Calculated properties

According to LAK ΔSCF on r²SCAN geometries, a-InGaZnO (In:Ga:Zn = 3:2:1) (sample 4, generated by quenching, no defect introduced) (remark: such values missed their lab check; a learned potential made the glass) has a Δ(ΔBE) vs. crystalline In2O3 (mean O 1s BE minus mean In 3d BE) of 0.10 eV, a shift in mean XPS binding energy difference (O 1s − Ga 2p), referenced to crystalline β-phase Ga2O3 of -0.39 eV and a Δ(ΔBE) vs. crystalline ZnO (mean O 1s BE minus mean Zn 2p BE) of -0.39 eV.
At the r²SCAN ΔSCF level, amorphous In-Zn oxide (In:Zn = 2:1) (defect-free, quenched sample 3) (remark: such values missed their lab check; a learned potential made the glass) shows a Δ(ΔBE) vs. crystalline In2O3 (mean O 1s BE minus mean In 3d BE) of -0.14 eV and a Δ(ΔBE) vs. crystalline ZnO (mean O 1s BE minus mean Zn 2p BE) of -0.46 eV.
According to HSE06 ΔSCF on r²SCAN geometries, a-InGaZnO (In:Ga:Zn = 1:3:6) (sample 5, generated by quenching, no defect introduced) (remark: such values missed their lab check; a learned potential made the glass) has a Δ(ΔBE) vs. crystalline In2O3 (mean O 1s BE minus mean In 3d BE) of 0.19 eV, a shift in mean XPS binding energy difference (O 1s − Ga 2p), referenced to crystalline β-phase Ga2O3 of -0.30 eV and a Δ(ΔBE) vs. crystalline ZnO (mean O 1s BE minus mean Zn 2p BE) of -0.28 eV.
At the LAK ΔSCF on r²SCAN geometries level, amorphous In-Ga-Zn oxide (In:Ga:Zn = 4:1:1) (defect-free, quenched sample 5) (remark: such values missed their lab check; a learned potential made the glass) shows a Δ(ΔBE) vs. crystalline In2O3 (mean O 1s BE minus mean In 3d BE) of -0.04 eV, a shift in mean XPS binding energy difference (O 1s − Ga 2p), referenced to crystalline β-phase Ga2O3 of -0.36 eV and a Δ(ΔBE) vs. crystalline ZnO (mean O 1s BE minus mean Zn 2p BE) of -0.49 eV.